AuAlS2 in C2/c, #15, ε_biax = -1.5% in the (001) plane by DD-r2SCANH → calculated smallest direct gap 2.312 eV